Computed values

crystal	symmetry	system	functional	remark	result
Au2(Se2O5)(SeO3)2	C2/c	O vacancy, site 8f at 0.13 0.05 0.75	r2SCAN with HSE06 band edges	further charges may be stable	unpaired electron number in the q = +2 state 0.00; unpaired electron number in the q = +1 state 1; unpaired electron number in the q = 0 state 0.00
RbNbO3	P4mm	Ti on Nb's site	r2SCAN with HSE06 band edges	further charges may be stable	unpaired electron number in the q = 0 state 1; unpaired electron number in the q = -1 state 0.00
Ba2ZnF6	I4/mmm	O on F's site, site 4c at 0 0.5 0	r2SCAN with HSE06 band edges	-	unpaired electron number in the q = +1 state 0.00; unpaired electron number in the q = 0 state 1; unpaired electron number in the q = -1 state 0.00
quartz (SiO2)	P3_221	Bi_Si defect	r2SCAN with HSE06 band edges	-	unpaired electron number in the q = +1 state 0.00; unpaired electron number in the q = 0 state 1; unpaired electron number in the q = -1 state 0.00
triclinic AgBi3O10P2	P1	N_O defect, site 1a at 0.21 0.51 0.73	r2SCAN with HSE06 band edges	further charges may be stable	unpaired electron number in the q = 0 state 1; unpaired electron number in the q = -1 state 0.00
monoclinic AlAgGe2O6	C2/c	Mg_Al defect	r2SCAN with HSE06 band edges	further charges may be stable	unpaired electron number in the q = 0 state 1; unpaired electron number in the q = -1 state 0.00
rhombohedral ScInB2O6	R-3	Sc-site vanadium	r2SCAN with HSE06 band edges	further charges may be stable	unpaired electron number in the q = +2 state 0.00; unpaired electron number in the q = +1 state 1; unpaired electron number in the q = 0 state 2; unpaired electron number in the q = -1 state 3
ZnPtF6	R-3	S on F's site	r2SCAN with HSE06 band edges	-	unpaired electron number in the q = +2 state 1; unpaired electron number in the q = +1 state 2; unpaired electron number in the q = 0 state 1; unpaired electron number in the q = -1 state 0.00
MgCaSi2O6 diopside	-	Vac_Mg defect	r2SCAN with HSE06 band edges	further charges may be stable	unpaired electron number in the q = +2 state 0.00; unpaired electron number in the q = -1 state 1; unpaired electron number in the q = -2 state 0.00
monoclinic GaZnCuSe3	Cm	Cu_Zn defect	r2SCAN with HSE06 band edges	-	unpaired electron number in the q = 0 state 1; unpaired electron number in the q = -1 state 0.00
monoclinic ZnNaPO4	P2_1/c	N_O defect, site 4e at 0.31 0.64 0.09	r2SCAN with HSE06 band edges	-	unpaired electron number in the q = +1 state 2; unpaired electron number in the q = 0 state 1; unpaired electron number in the q = -1 state 0.00
rhombohedral YRbO2	R-3m	O_i defect	r2SCAN with HSE06 band edges	further charges may be stable	unpaired electron number in the q = +1 state 1; unpaired electron number in the q = 0 state 0.00; unpaired electron number in the q = -2 state 0.00
monoclinic Y3LuO6	C2	Cl_O defect, site 4c at 0.14 0.38 0.26	r2SCAN with HSE06 band edges	further charges may be stable	unpaired electron number in the q = +1 state 0.00; unpaired electron number in the q = 0 state 1
orthorhombic NbOF3	Cmcm	Nb_i defect	r2SCAN+rVV10 with HSE06 band edges	further charges may be stable	unpaired electron number in the q = +5 state 0.00; unpaired electron number in the q = +4 state 1
monoclinic HgAg2GeS4	Pc	N_S defect, site 2a at 0.61 0.12 0.99	r2SCAN with HSE06 band edges	further charges may be stable	unpaired electron number in the q = +2 state 1; unpaired electron number in the q = -1 state 0.00
Mg4CdS5	I-4m2	S on Cd's site	r2SCAN with HSE06 band edges	-	unpaired electron number in the q = +2 state 0.00; unpaired electron number in the q = +1 state 1; unpaired electron number in the q = 0 state 0.00; unpaired electron number in the q = -1 state 1; unpaired electron number in the q = -2 state 0.00
CaFe2O4-type Co2CaO4	-	Vac_O defect, site 4c at 0.08 0.25 0.57	r2SCAN with HSE06 band edges	-	unpaired electron number in the q = +1 state 1; unpaired electron number in the q = 0 state 0.00; unpaired electron number in the q = -1 state 1
zinc-blende MgS	-	Cu_Mg defect	r2SCAN with HSE06 band edges	-	unpaired electron number in the q = +1 state 2; unpaired electron number in the q = 0 state 1; unpaired electron number in the q = -1 state 0.00
orthorhombic ZnSe2O5	Pbcn	Al_Zn defect	r2SCAN with HSE06 band edges	-	unpaired electron number in the q = +1 state 0.00; unpaired electron number in the q = 0 state 1; unpaired electron number in the q = -1 state 0.00
cubic diamond (C)	-	Ag_i defect	r2SCAN with HSE06 band edges	-	unpaired electron number in the q = +1 state 0.00; unpaired electron number in the q = 0 state 1; unpaired electron number in the q = -1 state 0.00
beta-PbO	-	Vac_Pb defect	r2SCAN+rVV10 with HSE06 band edges	-	unpaired electron number in the q = +3 state 1; unpaired electron number in the q = +2 state 0.00; unpaired electron number in the q = -2 state 0.00
SrP3	C2/m	Se on P's site, site 8j at 0.15 0.25 0.99	r2SCAN with HSE06 band edges	-	unpaired electron number in the q = +1 state 0.00; unpaired electron number in the q = 0 state 1; unpaired electron number in the q = -1 state 0.00
orthorhombic Pd3Nb2Se8	Pbam	As_Se defect, site 4g at 0.03 0.84 0	r2SCAN with HSE06 band edges	-	unpaired electron number in the q = 0 state 1; unpaired electron number in the q = -1 state 0.00
monoclinic NbInO4	C2/m	Cl_O defect, site 4i at 0.13 0 0.99	r2SCAN with HSE06 band edges	further charges may be stable	unpaired electron number in the q = +1 state 0.00; unpaired electron number in the q = 0 state 1